Simulation summary

formula	case	theory	remark	activation energy of the vacancy hop relative to Zr's own (barrier difference less binding) [eV]
Sn substituting for Zr in amorphous Zr41Si11N48	arithmetic mean over sites	PBEsol on r2SCAN geometries	not checked against measurements; a learned potential made the glass; some hops differ from the host atom's; some hops end in hardly any well; sites were chosen for an easy hop of the host's atom	-1.52